First-principles data

formula & space group & system & method & remark & result \\
\hline
α-quartz SiO$_2$ & P3$_2$21, no. 154 & Sn$_{Si}$-O$_{i}$ pair, charge +1, spin 1/2, about C1 symmetry, nucleus: Si with 4 O at 1.60 to 1.62 Å, 4.33 Å from the atom with the most spin & HSE06 & the isotropic part lacks core polarization & isotropic part of the ²⁹Si hyperfine tensor 0.76 MHz; axial component b of the ²⁹Si hyperfine tensor (A∥ = a + 2b) -0.18 MHz \\
amorphous InGaZnO4 (cooled at 270 K/ps) & - & O atom (bonded to 2 In and 1 Zn; 3.90 Å from the defect) at interstitial H (charge -1; as a hydroxyl; nearest metals Zn at 2.6 Å, In at 2.6 Å, In at 2.7 Å, Ga at 3.0 Å and In at 3.4 Å) & r2SCAN & not checked against measurements; a learned potential made the glass; metals trap two of the electrons, and in HSE06 such forms are almost never as stable as charge +1; without the cell's charged background, about 0.2 eV higher per unit of positive charge; with the core hole its sign may differ & initial-state ΔBE(O 1s) vs. the O mean in the defect-free film -0.58 eV; O 1s binding energy shift without final-state effects, relative to the same atom in the absence of the defect -0.37 eV \\